Computed values

Calculations on 211 MAX phase Zr2AlC (-0.5% axial strain in the [0001] direction) with PBEsol yield a cell volume per atom of 17.0 Å^3/atom.